{"formula": "monoclinic Ni₂ZnSnPb₃", "sg": "Cm", "xc": "DFT (LDA)", "remark": "doubtful: it includes the strain energy of another functional's geometry", "ΔE_mix vs. R3̄m Ni₂ZnSn₄ and R3̄m Ni₂ZnPb₄ [meV/atom]": -1.699}